DFT results

| Crystal | Symmetry | System | expt. | Method | Conduction-band effective mass [m_e] |
|---|---|---|---|---|---|
| alpha-BeCl₂ | Ibam | (001) biaxial strain, ε = +3.6% | - | r2SCAN+D3(BJ) | 0.54 |
| 8H-SiC | P6₃mc | uniaxial strain ε = -1.6% along [11̄00] | unstrained SiC (α, P63mc): electron mass 0.6 m_e (averaged effective mass) | PBE | 0.38 |
| ordered AgTa₀.₅Nb₀.₅O₃ | R3 | - | - | PBE | 0.61 |
| ordered Ca₀.₅Sr₀.₅SnO₃ | P4/mmm | - | - | PBE | 0.19 |
| RbLiTa2O6 | Pmm2 | - | - | PBEsol | 0.47 |
| GePb₂O₆ | C2 | - | - | PBE | 0.20 |
| beta-Cu2HgI4 | I-42m | - | - | PBE | 0.18 |
| GeBi₂Te₄ | - | nanosheet, +2% uniaxial strain along the shortest lattice vector, other dimensions fixed | - | r²SCAN | 0.11 |